Simulation summary

potassium nitrite (KNO$_{2}$) (P2$_{1}$/c, No. 14), (001) slab, 6.7 Å thick; HSE12s; electron affinity (EA) 1.45 eV